1. BaPt2Bi2 [I4/mmm]: r²SCAN+rVV10 maximum ρλ over the transport axes 33.9 ×10⁻¹⁶ Ω m²
2. Y-Co-Ga compound YCoGa5 [No. 123]: r²SCAN maximum ρλ over the transport axes 27.6 ×10⁻¹⁶ Ω m²
3. Ca2LaSnO (calcium lanthanum tin oxide) [No. 123]: r²SCAN maximum ρλ over the transport axes 22.4 ×10⁻¹⁶ Ω m²
4. Sc-Pd-Ga compound ScPdGa5 [No. 123]: r²SCAN maximum ρλ over the transport axes 24.5 ×10⁻¹⁶ Ω m²
5. CrP (chromium phosphide) [No. 62]: r²SCAN maximum ρλ over the transport axes 119 ×10⁻¹⁶ Ω m²
6. Y-Pt-Cu compound Y4Pt3Cu [No. 25]: r²SCAN maximum ρλ over the transport axes 31.9 ×10⁻¹⁶ Ω m²
7. Ta-W-Mo compound TaW4Mo3 [No. 47]: r²SCAN maximum ρλ over the transport axes 10.0 ×10⁻¹⁶ Ω m²
8. UCs2Te3O12 [No. 166]: r²SCAN maximum ρλ over the transport axes 897 ×10⁻¹⁶ Ω m², transport spin polarization 14 %